DFT results

scalar-relativistic r2SCAN run on an isolated pair of neutral C and Ba atoms, lowest electronic state found, spin-unrestricted finished: expectation value of S² (0.15 Å apart) = 2.00, expectation value of S² (0.2 Å apart) = 2.00, expectation value of S² (0.25 Å apart) = 2.00, expectation value of S² (0.3 Å apart) = 0.00, expectation value of S² (0.35 Å apart) = 0.00, expectation value of S² (0.4 Å apart) = 0.00
scalar-relativistic r2SCAN run on an isolated pair of neutral Nb and Pt atoms, lowest electronic state found, spin-unrestricted finished: expectation value of S² (0.35 Å apart) = 0.75, expectation value of S² (0.4 Å apart) = 0.75, expectation value of S² (0.45 Å apart) = 3.76, expectation value of S² (0.5 Å apart) = 8.75, expectation value of S² (0.6 Å apart) = 8.75, expectation value of S² (0.7 Å apart) = 3.88